Simulation summary

aminated monoclinic HfO2(001), with 3.8 bridging NH2 and 3.8 bridging OH per nm², reaction N-H* + ZnEt2 → N-ZnEt* + C2H6 (first ligand exchange), 1.06 nm² cell by r2SCAN+rVV10 → saddle-point distance R(H···C) of the bond formed in the reaction 1.40 Å, saddle-point distance R(Zn···N) of the bond formed in the reaction 2.28 Å, TS bond length of the scissile N-H bond 1.41 Å, TS bond length of the scissile Zn-C bond 2.19 Å, lower bound on the magnitude of the TS imaginary frequency 1363 1/cm
α-cristobalite SiO2(101) surface with 4.9 single silanol groups per nm², band of the antisymmetric C-H stretch of CH3 bonded to N (the higher in wavenumber of 2 such; 6 modes per cell) at the reacting site after the step Ge-O-H* + Hf(NMe2)4 → Ge-O-Hf(NMe2)3* + HNMe2 (earlier: GeCl4 binds at O-H and loses Cl as HCl, then H2O replaces the grafted group's Cl with OH, releasing HCl (three times)), 1.6 nm² cell by GGA-PBEsol (remark: not checked against measurements; the product may have lower forms) → surface-normal component of the infrared intensity per cell 13 km/mol